Computed values

[GGA-PBEsol] ordered ZrPdCuGa0.5Al0.5 (space group P-4m2, no. 115): bulk modulus = 154 GPa
[GGA-PBEsol] Co2Cu2Ni (space group C2/m): bulk modulus = 204 GPa